## Zn2SSe (P3m1), at 0.5 GPa
GGA-PBEsol results
wavenumber of the lowest-lying optical phonon at the Brillouin zone centre (negative if imaginary): 60.15 cm^-1
mean electronic dielectric constant ε_∞: 6.600

## AlB2-type yttrium diboride, +1.6% (0001) biaxial strain
PET-OMat-S (machine-learned potential) results
wavenumber of the lowest-lying optical phonon at the Brillouin zone centre (negative if imaginary): 340.5 cm^-1

## Zr2CN (P4/mmm), (100) plane strained biaxially by +3%, remaining dimensions unchanged
GGA-PBE results
wavenumber of the lowest-lying optical phonon at the Brillouin zone centre (negative if imaginary): 187.4 cm^-1

## MoNi3Ge2Si2 (Pm)
MACE-MPA-0 (machine-learned potential) results
wavenumber of the lowest-lying optical phonon at the Brillouin zone centre (negative if imaginary): 105.6 cm^-1

## B1 indium nitride, +1.5% strain along the [001] axis, no transverse cell relaxation
GFN1-xTB (tight binding) results
wavenumber of the lowest-lying optical phonon at the Brillouin zone centre (negative if imaginary): 221.1 cm^-1

## AuNiAl4 (Cccm)
PET-OMat-S (machine-learned potential) results
wavenumber of the lowest-lying optical phonon at the Brillouin zone centre (negative if imaginary): 52.86 cm^-1

## Pb3Sn3STe5 (Pmmm)
GGA-PBE results
wavenumber of the lowest-lying optical phonon at the Brillouin zone centre (negative if imaginary): -84.33 cm^-1

## WO3 (Pm-3m), -3% uniaxial strain along [111]
PET-MAD-S 1.6 (machine-learned potential) results
wavenumber of the lowest-lying optical phonon at the Brillouin zone centre (negative if imaginary): -245.1 cm^-1